First-principles data

Within DFT-PBE, Pt2Mn3Cr3 in P-6m2 is found to have a density of states within about 0.2 eV of the Fermi level of 1.028 states/eV per atom.
Ru3NbZr2Si3 in Amm2 (-1% uniaxial strain along [010]) was studied in DFT-PBEsol, where its density of states within about 0.2 eV of the Fermi level equals 0.596 states/eV per atom, its energy relative to the unstrained cell equals 1.150 meV/atom and its uniaxial stress, positive in tension equals -2.536 GPa.
NbTiBa2O6 in P4/mmm (at 10 GPa) was studied in revPBE, where its density of states within about 0.2 eV of the Fermi level equals 0.188 states/eV per atom.
Ni2Fe2N in Cmmm was studied in DFT (LDA), where its density of states within about 0.2 eV of the Fermi level equals 1.076 states/eV per atom, its spin polarisation near the Fermi level equals -50.31 % and its largest spin moment on one atom equals 1.910 μB.
A two-dimensional crystal of SnTiSe4 (+1.5% biaxial strain in its plane) was studied in DFT-PBEsol (remark: doubtful), where its density of states within about 0.2 eV of the Fermi level equals 0.240 states/eV per atom.
Within DFT-PBEsol, CuScCr2Se6 in R3 is found to have a density of states within about 0.2 eV of the Fermi level of 0.440 states/eV per atom, a spin polarisation near the Fermi level of 47.47 % and a largest spin moment on one atom of 2.445 μB.
ordered BaHf0.5Zr0.5Te3 in P-3m1 was studied in RPBE, where its density of states within about 0.2 eV of the Fermi level equals 0.358 states/eV per atom.
Within rev-vdW-DF2, ZrSeTe in P-6m2 (remark: doubtful) is found to have a density of states within about 0.2 eV of the Fermi level of 0.419 states/eV per atom.